DFT results

BiLiRbCs in P2$_{1}$/m by DFT (r2SCAN) (remark: doubtful) => static ε$_{r}$ 11
NiLiBr$_{4}$ in I$\bar{4}$ by DFT (PBEsol) (remark: not the ground state) => magnetization M 0.5 Bohr magnetons per atom
Al$_{5}$In$_{2}$As$_{7}$ in R3m by PET-MAD-S 1.6 (machine-learned potential) => G$_{Hill}$ 34.63 GPa, isotropic Young's modulus in the Voigt–Reuss–Hill (VRH) scheme 88.05 GPa, elastic constant C$_{11}$ 116.0 GPa, elastic constant C$_{12}$ 41.23 GPa, elastic constant C$_{13}$ 33.41 GPa, elastic constant C$_{33}$ 129.1 GPa
hafnium germanate (HfGeO$_{4}$) in Pmn2$_{1}$ by HSE06+BSE => RI at 589 nm (incl. excitons) 2.083
ZrTiO2 in P321 by PBEsol+DMFT => maximum long-time d-shell magnetic moment in the paramagnetic phase 0.047 Bohr magnetons, largest unscreened (instantaneous) d-shell local moment 1.463 Bohr magnetons, quasi-particle mass in units of the bare band mass 1.176
ScLuSi in I4/mmm by PBEsol+SOC => density of states within about 0.2 eV of the Fermi energy 1.203 states/eV per atom
SnSi$_{13}$ in R3m by DFT (PBEsol) (remark: without LO-TO splitting) => highest phonon wavenumber at q = 0 (without LO–TO splitting) 497 cm-1
Pb6CdSe7 in I4/mmm by DFT (PBEsol) => calculated smallest direct gap 0.298 eV
Al$_{5}$PAs$_{3}$Sb in R3m by DFT (r2SCAN) => lowest Γ-point phonon frequency excluding acoustic modes (imaginary reported as negative) 48.27 cm-1
Sr2Mg3O5 in Immm by SevenNet-0 (machine-learned potential) => volume per atom 13 A^3/atom
ThCaRb$_{2}$O$_{4}$ in P2/m, biaxially strained by +1.2% in the (010) plane by DFT (r2SCAN) => volume per atom 19 A^3/atom
AlIrZn2 in I-4m2 by DFT (PBEsol) => volume per atom 14 A^3/atom
AlCu$_{6}$Mo in P4/mmm by hybrid DFT (HSE06) => calculated E$_{gap}$ 0.0 eV
Ti$_{2}$ZrTe$_{6}$ in P$\bar{3}$1m by rVV10 (remark: without LO-TO splitting) => highest phonon wavenumber at q = 0 (without LO–TO splitting) 234 cm-1
AgZn2 in P-3m1, on the lattice of PtZn2 by hybrid DFT (HSE06) => density of states within about 0.2 eV of the Fermi energy 0.219 states/eV per atom, mean Fermi velocity ⟨v$_{F}$⟩ 13.23 10⁵ m/s
ZrSr$_{6}$O$_{8}$ in Fm$\bar{3}$m, [111] axis strained by +4.5%, remaining dimensions unchanged by rigid-ion Morse (force field) => strain energy per atom 12.39 meV per atom, uniaxial tensile stress (negative in compression) 4.850 GPa